1. Rb2TbYO4 (P-3m1), Tb-on-Y antisite, in the growth limit that most favours this defect: r2SCAN with HSE06 band edges formation energy with Fermi level at valence band top (charge 0) 0.02 eV
2. Tb5S7 (C2/m), (101) surface plane, S termination above S, S and Tb: r2SCAN meta-GGA outer atoms move out from slab middle (S) -0.26 Å
3. KPrF4 (Pnma), (100) surface plane, a half layer of F termination above 2 F and F, from the bulk band edges: HSE06 hybrid DFT (remark: 4f levels left out) ionization energy 9.5 eV
4. SiSe2 (P21/c), (100) surface, ending in 2 Se over Si: r2SCAN+rVV10 outer atoms move out from slab middle (Se) -0.02 Å